DFT results

- Re-doped 2H-MoSe₂ (P63/mmc) with 3.12% of Mo sites substituted (5.0×10²⁰ cm⁻³), bulk layered compound, periodic impurities in the neutral charge state, lattice vectors from r2SCAN+rVV10 before doping, SOC off: r2SCAN on r2SCAN+rVV10 geometries (remark: not checked against measurements) EF − EC (rigid-band approximation, undoped host at the same electron concentration) 0.110 eV, density of states at EF with the host bands unperturbed and EF shifted to give the same electron concentration 7.2e+21 per eV per cm³
- GaAs (F-43m) with 6.25% of the Ga atoms replaced by Ge (1.4×10²¹ cm⁻³), without spin-orbit coupling, periodic arrangement of neutral dopant atoms, undoped bulk r2SCAN cell dimensions: LAK on r2SCAN geometries (remark: not checked against measurements; the sampled k-points may miss some valleys) EF − E_CBM of the pure host at equal electron concentration with a homogeneous compensating background charge 0.697 eV
- Te-doped GaN (P63mc, 1.39% of N sites substituted, 6.1×10²⁰ cm⁻³), without spin-orbit coupling, periodic arrangement of neutral dopant atoms, undoped bulk r2SCAN cell dimensions: TASK on r2SCAN geometries (remark: not checked against measurements) EF − E_CBM of the pure host at equal electron concentration with a homogeneous compensating background charge 0.947 eV
- cubic In₂O₃ (Ia-3) doped with 1.9×10²¹ cm⁻³ Mo (6.25% of the In sites), dopants: neutral and periodic, site neighbors: 6 O, lattice: undoped r2SCAN, site symmetry: -3, SOC: off: LAK on r2SCAN geometries (remark: not checked against measurements; another form is close in energy, and other methods may prefer it; dopant states pin the Fermi level, so the carrier count is an estimate) EF − EC 0.351 eV
- Ge-doped GaN (P63mc, 1.39% of Ga sites substituted, 6.1×10²⁰ cm⁻³), without spin-orbit coupling, periodic arrangement of neutral dopant atoms, undoped bulk r2SCAN cell dimensions: r2SCAN (remark: not checked against measurements) EF − EC (rigid-band approximation, undoped host at the same electron concentration) 0.968 eV, density of states at EF with the host bands unperturbed and EF shifted to give the same electron concentration 1.3e+21 per eV per cm³
- 3C-SiC (F-43m) at a substitutional As doping level of 4.5×10²⁰/cm³ (0.926% of Si sites), without spin-orbit coupling, periodic arrangement of neutral dopant atoms, undoped bulk r2SCAN cell dimensions: TASK on r2SCAN geometries (remark: not checked against measurements) EF − E_CBM of the pure host at equal electron concentration with a homogeneous compensating background charge 0.325 eV
- Si-doped ZnO (P63mc, 1.39% of Zn sites substituted, 5.9×10²⁰ cm⁻³), without spin-orbit coupling, periodic arrangement of neutral dopant atoms, undoped bulk r2SCAN cell dimensions: LAK on r2SCAN geometries (remark: not checked against measurements) EF − EC (rigid-band approximation, undoped host at the same electron concentration) 1.181 eV, density of states at EF with the host bands unperturbed and EF shifted to give the same electron concentration 2e+21 per eV per cm³
- In2O3 (Ia-3) with W on 6.25% of the In sites (1.9×10²¹ cm⁻³), periodic array of neutral dopants, site beside 6 O, at the undoped r2SCAN lattice, site symmetry 2, no spin-orbit coupling: TASK on r2SCAN geometries (remark: not checked against measurements; another form is close in energy, and other methods may prefer it) EF − EC (rigid-band approximation, undoped host at the same electron concentration) 1.593 eV, density of states at EF with the host bands unperturbed and EF shifted to give the same electron concentration 2.4e+21 per eV per cm³
- 4H-SiC (P63mc) with P on 2.78% of the C sites (1.3×10²¹ cm⁻³), periodic array of neutral dopants, site beside 4 Si (hexagonal), at the undoped r2SCAN lattice, site symmetry 3m, no spin-orbit coupling: r2SCAN (remark: not checked against measurements; another form is close in energy, and other methods may prefer it) EF − EC (rigid-band approximation, undoped host at the same electron concentration) 0.378 eV, density of states at EF with the host bands unperturbed and EF shifted to give the same electron concentration 7.7e+21 per eV per cm³
- GaAs (F-43m) at a substitutional Te doping level of 6.9×10²⁰ cm⁻³ (As-site dopant fraction x = 3.12%), without spin-orbit coupling, periodic arrangement of neutral dopant atoms, undoped bulk r2SCAN cell dimensions: LAK on r2SCAN geometries (remark: not checked against measurements; the sampled k-points may miss some valleys) EF − EC 0.575 eV
- cubic In₂O₃ (Ia-3) doped with 1.9×10²¹ cm⁻³ Sn (6.25% of the In sites), dopants: neutral and periodic, site neighbors: 6 O, lattice: undoped r2SCAN, site symmetry: -3, SOC: off: LAK on r2SCAN geometries (remark: not checked against measurements; another form is close in energy, and other methods may prefer it) EF − E_CBM of the pure host at equal electron concentration with a homogeneous compensating background charge 1.660 eV
- Cl-doped In₂O₃ (Ia-3, 9.5×10²⁰ cm⁻³, 2.08% of O sites substituted), without spin-orbit coupling, periodic arrangement of neutral dopant atoms, undoped bulk r2SCAN cell dimensions: LAK on r2SCAN geometries (remark: not checked against measurements) EF − E_CBM of the pure host at equal electron concentration with a homogeneous compensating background charge 1.174 eV
- P-4m2 phase of Si₃Ge with arsenic substituted for 2.08% of its silicon atoms (7.5×10²⁰ dopants per cm³), ordered alloy, periodic array of neutral dopants, site beside 2 Si and 2 Ge, at the undoped r2SCAN lattice, site symmetry mm2, no spin-orbit coupling: LAK on r2SCAN geometries (remark: not checked against measurements; another form is close in energy, and other methods may prefer it) EF − EC (rigid-band approximation, undoped host at the same electron concentration) 0.365 eV, density of states at EF with the host bands unperturbed and EF shifted to give the same electron concentration 4.4e+21 per eV per cm³
- Si (Fd-3m) with Te on 1.56% of the Si sites (7.7×10²⁰ cm⁻³), periodic array of neutral dopants, at the undoped r2SCAN lattice, no spin-orbit coupling: r2SCAN (remark: not checked against measurements) EF − EC (rigid-band approximation, undoped host at the same electron concentration) 0.349 eV, density of states at EF with the host bands unperturbed and EF shifted to give the same electron concentration 7.8e+21 per eV per cm³
- Si (Fd-3m) with Te on 0.781% of the Si sites (3.9×10²⁰ cm⁻³), periodic array of neutral dopants, at the undoped r2SCAN lattice, no spin-orbit coupling: r2SCAN (remark: not checked against measurements) EF − E_CBM of the pure host at equal electron concentration with a homogeneous compensating background charge 0.238 eV
- heavily P-doped Si₃Ge (P-4m2, doping level 1.5×10²¹ cm⁻³, 4.17% of Si replaced), ordered alloy, periodic array of neutral dopants, site beside 4 Si, at the undoped r2SCAN lattice, site symmetry -42m, no spin-orbit coupling: LAK on r2SCAN geometries (remark: not checked against measurements; another form is close in energy, and other methods may prefer it) EF − EC (rigid-band approximation, undoped host at the same electron concentration) 0.499 eV, density of states at EF with the host bands unperturbed and EF shifted to give the same electron concentration 7.3e+21 per eV per cm³
- Al-doped InGaZnO₄ (R3m, 11.1% of Zn sites substituted, 1.4×10²¹ cm⁻³), periodically doped crystal, Ga and Zn segregated by layer, neutral dopants, cell held at the pristine r2SCAN size and shape, no spin-orbit interaction: r2SCAN (remark: not checked against measurements) EF − E_CBM of the pure host at equal electron concentration with a homogeneous compensating background charge 1.344 eV
- 3C-SiC (F-43m) at a substitutional Bi doping level of 7.6×10²⁰/cm³ (1.56% of Si sites), without spin-orbit coupling, periodic arrangement of neutral dopant atoms, undoped bulk r2SCAN cell dimensions: TASK on r2SCAN geometries (remark: not checked against measurements) EF − E_CBM of the pure host at equal electron concentration with a homogeneous compensating background charge 0.451 eV
- 3C-SiC (F-43m) with As on 3.12% of the C sites (1.5×10²¹ cm⁻³), periodic array of neutral dopants, at the undoped r2SCAN lattice, no spin-orbit coupling: r2SCAN (remark: not checked against measurements) EF − EC (rigid-band approximation, undoped host at the same electron concentration) 0.643 eV, density of states at EF with the host bands unperturbed and EF shifted to give the same electron concentration 4e+21 per eV per cm³
- GaAs (F-43m) at a substitutional Si doping level of 6.9×10²⁰ cm⁻³ (Ga-site dopant fraction x = 3.12%), without spin-orbit coupling, periodic arrangement of neutral dopant atoms, undoped bulk r2SCAN cell dimensions: LAK on r2SCAN geometries (remark: not checked against measurements; the sampled k-points may miss some valleys) EF − E_CBM of the pure host at equal electron concentration with a homogeneous compensating background charge 0.592 eV
- Ti-doped InGaZnO₄ (R3m, 4% of Ga sites, 4.9×10²⁰ cm⁻³), periodically doped crystal, Ga and Zn segregated by layer, neutral dopants, cell held at the pristine r2SCAN size and shape, no spin-orbit interaction: r2SCAN (remark: not checked against measurements) EF − E_CBM of the pure host at equal electron concentration with a homogeneous compensating background charge 0.789 eV
- β-Ga2O3 (C2/m) with W on 8.33% of the Ga sites (3.2×10²¹ cm⁻³), periodic array of neutral dopants, site beside 6 O, at the undoped r2SCAN lattice, site symmetry m, no spin-orbit coupling: r2SCAN (remark: not checked against measurements; dopant states pin the Fermi level, so the carrier count is an estimate) EF − EC (rigid-band approximation, undoped host at the same electron concentration) 0.375 eV, density of states at EF with the host bands unperturbed and EF shifted to give the same electron concentration 7e+20 per eV per cm³
- 3C-SiC (F-43m) at a substitutional Te doping level of 7.6×10²⁰/cm³ (1.56% of C sites), without spin-orbit coupling, periodic arrangement of neutral dopant atoms, undoped bulk r2SCAN cell dimensions: TASK on r2SCAN geometries (remark: not checked against measurements) EF − EC (rigid-band approximation, undoped host at the same electron concentration) 0.688 eV, density of states at EF with the host bands unperturbed and EF shifted to give the same electron concentration 3.7e+21 per eV per cm³
- InGaZnO4 (R3m) with F on 6.25% of the O sites (3.1×10²¹ cm⁻³), crystal with Ga and Zn in separate layers, periodic array of neutral dopants, site beside 1 Ga and 3 Zn, at the undoped r2SCAN lattice, site symmetry 3m, no spin-orbit coupling: HSE06 on r2SCAN geometries (remark: not checked against measurements; another form is close in energy, and other methods may prefer it) EF − EC 2.091 eV